First-principles data

PBEsol+SOC predicts that VTlF₃ (vanadium thallium fluoride) [Pm3̄m] has a net magnetization of 0.00 μB/atom. r2SCAN predicts that La₄Te₃SeCl₄ [Fmm2] (remark: doubtful: it includes the strain energy of another functional's geometry) has a mixing enthalpy with respect to Pmmn LaSeCl and Pmmn LaTeCl of 9.041 meV/atom. Stillinger-Weber (force field) predicts that ZnHg₃S₃Se [P3m1] has a GH of 24.71 GPa, a Young's modulus (Voigt–Reuss–Hill average) of 66.63 GPa, a C11 of 108.2 GPa, a C12 of 56.83 GPa, a C13 of 53.49 GPa and a C33 of 114.4 GPa. OFR2 predicts that AgCr₄NiTe₈ (silver chromium nickel telluride) [F4̄3m] (remark: doubtful: it includes the strain energy of another functional's geometry) has a formation energy per atom of -0.27 eV atom⁻¹.